Calculated properties

DFT (r2SCAN) run on Y2FeC [Immm] finished: theoretical band gap = 0.0 eV
HSE06+D3(BJ) run on TiPtSn2S8 [P2/m] finished: theoretical band gap = 1.2 eV